First-principles data

DD-RSH-CAM run on cubic dysprosium oxide, N_O center (remark: a further charge may be stable; this method missed its lab check) finished: most positive stable charge state = 3 e, lowest stable charge state = -1 e
r2SCAN on HSE06 geometries run on HfSiO4 in I41/amd, vacancy of O next to a vacancy of Si, charge -3, spin 1/2, about Cs symmetry, nucleus: O with 1 Si at 1.60 Å and 2 Hf at 2.11 to 2.25 Å, 5.74 Å from the atom with the most spin (remark: in a test radical the isotropic part was over 25% off the all-electron value) finished: ¹⁷O isotropic hyperfine coupling constant = -15.2 MHz, A_dip(¹⁷O) (A∥ = A_iso + 2A_dip) = -1.10 MHz
r2SCAN + T-matrix and Boltzmann transport run on 4H-SiC in P63mc, Er on C's site, 4H polytype, quasi-cubic (k) C site, charge +2, 1 unpaired electron, Er relaxed off the site, no free-carrier scattering, 1e20 defects/cm³, averaged over directions (remark: this method missed its lab check on dopants that give free carriers; the defect's scattering is probably a little low; leaves out scattering by the defect's spin or reorientation) finished: lattice thermal conductivity suppression (1 − κL/κL,0) at 300 K = 80 %, defect-induced thermal resistivity at 300 K = 9.3 m K/kW
r2SCAN+rVV10 with HSE06 band edges run on indium arsenide, Fe_In center (remark: this method missed its lab check) finished: only stable charge state q = 0.00 e